First-principles data

La$_3$Pd$_7$Ge$_4$ [C2/m]
functional: DFT-r2SCAN
ρ: 8.97 g cm⁻³
decomposition energy (negative if stable): 34 meV atom⁻¹
cohesive energy per atom: 4.85 eV atom⁻¹
electronic density of states at the Fermi level N(E$_F$): 0.48 per eV per atom

In2SiTe5 [C2221]
functional: r2SCAN+rVV10
calculated bandgap: 0.89 eV

Si2O3S [P21]
functional: r2SCAN+rVV10
volume per atom: 15.8 Å³ per atom

In$_2$WN$_4$ [R-3], spin polarization neglected
functional: DFT-r2SCAN
ΔH$_f$: -0.20 eV atom⁻¹

Ni$_2$FeSbO$_6$ [R3]
functional: r2SCAN+U
net magnetic moment μ: 0.50 μB/atom

Ga$_2$SiO$_5$ [Cc], spin polarization neglected
functional: DFT-r2SCAN
ρ: 4.94 g cm⁻³
cohesive energy per atom: 5.44 eV atom⁻¹

InBS$_3$ [Cc]
functional: r2SCAN+rVV10
volume per atom: 19.4 Å³ per atom

BaGa2MoS6 [P-1]
functional: DFT-r2SCAN
ρ: 3.78 g cm⁻³
decomposition energy (negative if stable): 96 meV atom⁻¹
cohesive energy per atom: 4.29 eV atom⁻¹

Ti$_2$Cr$_2$GaC$_3$ [P6$_3$/mmc], double counting: fixed, bands: r2scan, kelvin: 600
functional: r2SCAN+DMFT at 600 K with a fixed double counting, paramagnetic
DMFT gap in the paramagnetic phase: 0.0 eV
effective mass enhancement from dynamical mean-field theory: 1.48
DMFT Sommerfeld coefficient per mole of formula units: 17.0 mJ/(mol K²)
maximum persistent local moment μ$_{loc}$ (one Cartesian component, paramagnetic DMFT): 0.54 Bohr magnetons
largest equal-time local moment ⟨m_z²⟩^(1/2) from dynamical mean-field theory (DMFT): 1.99 Bohr magnetons

VMn$_2$Co$_3$B$_3$ [Pmma], (311) surface
functional: DFT-r2SCAN
surface energy per unit area: 2.83 J m⁻²

LiSc$_4$AlSe$_8$ [F-43m]
functional: DFT-r2SCAN
volume per atom: 23.9 Å³ per atom

Cu$_4$FeTiO$_6$ [Cm]
functional: r2SCAN+U
net magnetic moment μ: 0.00 μB/atom